Simulation summary

According to PBE0-D3(BJ), the gas-phase reaction ScBr3 → ScBr2 + Br has a Sc-Br distance to the leaving ligand in the reactant of 2.417 Å, a total Wiberg-Mayer bond order to the leaving ligand of 0.98, a relaxed force constant of the bond that breaks of 188 N/m, a Bader charge on the leaving ligand in the reactant of -0.64 e and an electronic dissociation energy to unrelaxed fragments of 444 kJ/mol.